Simulation summary

compound  symmetry  case  method  remark  result
gas-phase oxidative addition Ir(C2H4)Cp + CH3OH → IrH(C2H4)(CH3O)Cp  -  -  transition-state theory with Eckart tunneling on r2SCAN-D4//ωB97X-D3(BJ)  the same calculation in ωB97M-V missed its lab check on rates; overstated, as the saddle lies below the reactants; may be far slower at low pressure  log10 k at 100 °C (high-pressure limit, k in cm³ molecule⁻¹ s⁻¹) -11.2; log10 k at 200 °C (high-pressure limit, k in cm³ molecule⁻¹ s⁻¹) -12.0; log10 k at 300 °C (high-pressure limit, k in cm³ molecule⁻¹ s⁻¹) -12.4; log10 k at 400 °C (high-pressure limit, k in cm³ molecule⁻¹ s⁻¹) -12.7
clean InP(110) surface with an adsorbed Al_6 cluster  -  lowest in energy among the heaped or upright isomers  r2SCAN+rVV10  may include a change of the surface itself  minimum Al–Al distance within the cluster 2.60 Å; shortest distance to a surface P atom 2.34 Å; Σq_Bader over the cluster atoms 4.52 e; cluster net spin magnetic moment from Hirshfeld analysis 0.0 μ_B; cluster/support interaction energy with the isolated cluster kept at its adsorbed geometry (positive for attraction) 8.09 eV
amorphous multicomponent oxide with In, Ga and Zn cations in a mole ratio of 3:1:2  -  O atom (bonded to 2 In and 2 Zn; 3.35 Å from the defect) at interstitial H (charge +1; as a hydroxyl; nearest metals Zn at 2.3 Å, Ga at 2.4 Å, Zn at 2.7 Å, In at 2.8 Å and Ga at 2.9 Å)  DFT-r2SCAN  not checked against measurements; a learned potential made the glass; without the cell's charged background, about 0.2 eV higher per unit of positive charge; with the core hole its sign may differ  initial-state O 1s core-level binding energy shift relative to the O average in the defect-free film 0.24 eV; initial-state O 1s core-level binding energy shift relative to the same atom in the defect-free structure 0.37 eV
ferroelectric lithium metatantalate  R3c, rhombohedral  Al-on-Ta substitution, atoms exchanged with reservoirs of the pure elements  rev-vdW-DF2 with HSE06 band edges  not checked against measurements  formation energy with the Fermi level at midgap 2.49 eV; ground-state defect charge for E_F − E_V = E_g/2 -2 e
amorphous In-Ga-Zn oxide (In:Ga:Zn = 5:1:3)  -  Zn atom (bonded to 5 O; 3.92 Å from the defect) at an O vacancy (charge 0; the missing O was bonded to 1 Ga and 2 Zn; nearest metals Ga at 1.6 Å, Zn at 1.7 Å, Zn at 1.8 Å, In at 3.0 Å and Ga at 3.4 Å)  DFT-r2SCAN  not checked against measurements; a learned potential made the glass; with the core hole its sign may differ  initial-state Zn 1s core-level binding energy shift relative to the Zn average in the defect-free film -0.05 eV; initial-state Zn 1s core-level binding energy shift relative to the same atom in the defect-free structure 0.00 eV
Ru(0001) slab with a (2×2) O_hcp adlayer at ¼ ML and 11.9 added F adatoms per nm²  -  periodic surface cell, 1.01 nm² in area  r2SCAN+rVV10  a rebuilt layer, which a real surface needn't reach; this method missed its lab check on level shifts  electronic work function 7.82 eV; Δφ vs. the unmodified surface 2.53 eV
amorphous In-Ga-Zn oxide (In:Ga:Zn = 4:1:1)  -  O atom (bonded to 2 In and 1 Ga at 1.90 to 2.13 Å), defect-free, quenched sample 1  LAK on r2SCAN geometries  such values missed their lab check; a learned potential made the glass  ¹⁷O quadrupolar coupling constant C_Q 4.41 MHz
PF3⁺ + O + 2e⁻ channel in electron ionization of gaseous POF3  -  -  CCSD(T)//ωB97X-D3(BJ)  not checked against measurements  E_th (thermochemical, 0 K) 16.92 eV
single Ni atom on unsupported pristine trigonal-prismatic (1H) monolayer MoS2 at 4% equibiaxial tensile strain  -  -  HSE06+rVV10 on r2SCAN+rVV10 geometries  the same calculation in r2SCAN+rVV10 missed its lab check  −ΔE_ads at the most stable site, relative to the free atom 2.45 eV; saddle-point energy for passing through, measured from the free-atom limit -0.61 eV
gaseous MoCl2(PMe3)2  -  name: dichlorobis(trimethylphosphine)molybdenum  B2GP-PLYP-D3(BJ)//ωB97X-D3(BJ)  a ground state's spin is unsure  quintet-to-triplet electronic energy change -0.11 eV
freestanding (100) film of orthorhombic TiO2 (brookite, space group Pbca) with a thickness of 6 cation layers  -  indexing cell 9.2 Å × 5.4 Å × 5.1 Å, H2O uptake of 3 per 28 Å² per side  r2SCAN+rVV10  not checked against measurements  surface stress along the 5.12 Å cell edge (tensile positive) -3.51 N/m; tension-positive surface stress at right angles to the cell's 5.12 Å side -0.24 N/m; magnitude of the surface shear stress along the 5.12 Å cell edge 0.36 N/m
zinc-blende SiGe  F-43m  interstitial W, an ordered alloy, charge 0, atom: Si with 4 Ge at 2.39 to 2.45 Å and 1 W at 2.45 Å, 2.5 Å from the defect  PBEsol ΔSCF on r2SCAN geometries  such values missed their lab check; one k-point can split like atoms by about 0.3 eV; the frozen core may make Si's shifts 10 to 20% too large  Si 2p core-level binding energy shift from the defect-free crystal 0.13 eV